monoclinic Rb2LaBiTeS3 (space group Pm) | LDA | energy relative to the composition-weighted average of Rb2LaBiTe4 and Rb2LaBiS4 in their P2/m forms 13.17 meV atom⁻¹